| Crystal | Symmetry | Method | Result |
|---|---|---|---|
| RhSeBr | P63mc | DFT-HSE06 | calculated bandgap 1.8 eV |
| Cs2AgRhF6 | Fm-3m | the Bethe-Salpeter equation (on r2SCAN's bands) | lowest singlet exciton binding energy from the Bethe–Salpeter equation 2.676 eV; singlet–triplet energy gap ΔEST 565.5 meV |
| WMoSe4 | Pmma | r2SCAN+D4 | calculated Kane parameter Ep for the transition across the lowest direct bandgap 0.24 eV |
| AuSeCl | P21/c | r2SCAN+D4 | calculated minimum direct energy gap 1.56 eV |